{"formula": "LiIn₅Te₈", "sg": "P4̄2m", "xc": "r2SCAN+rVV10", "ρ [g/cc]": 5.44, "decomposition energy (negative if stable) [meV/atom]": 6, "cohesive energy of the solid [eV/atom]": 3.00}